Computed values

Cd2HgSSe2 [Cmc21], (010) surface, 11.0 Å film
functional: r2SCAN
electron affinity (EA): 4.62 eV

lanthanum scandium indium oxide (La₂ScInO₆) [P2₁/c, monoclinic], (0 1 0) surface, 8.5 Å film
functional: r2SCAN+D3(BJ)-ATM
electron affinity (EA): 2.65 eV